harmonic transition-state theory on rev-vdW-DF2 run on reaction Mo(C6H6)* + O* → Mo* + cyclo[CH(O)CHCHCHCHCH]* on Mo(111) (remark: this method missed its lab check on barriers; the saddle is only one stage's, and another may be higher; DFT didn't follow the whole path) finished: log10 of the forward reaction rate per site in s⁻¹ at unit coverages and 200 °C = -6.8, log10 of the forward reaction rate per site in s⁻¹ at unit coverages and 300 °C = -3.6, log10 of the forward reaction rate per site in s⁻¹ at unit coverages and 400 °C = -1.3, log10 of the site-normalized backward rate constant in s⁻¹ at unit coverages, 300 °C = 11.1
harmonic transition-state theory on r2SCAN+rVV10//rev-vdW-DF2 run on reaction Ru(C2H5)Cp(CO)2* → Ru(C2H4)Cp(CO)2* + H* on Ru(0001) precovered with 7.5 NH per nm², lateral cell area: 1.59 nm² (remark: the same calculation in rev-vdW-DF2 missed its lab check on clean surfaces' barriers; may be too fast, as any rise to the separated fragments isn't counted) finished: log10 of the forward rate constant in s⁻¹ at 200 °C = 2.3, log10 of the forward rate constant in s⁻¹ at 300 °C = 4.0, log10 of the forward rate constant in s⁻¹ at 400 °C = 5.1, base-10 logarithm of the reaction probability per incident gas molecule at 300 °C, if not blocked by the layer = 0.0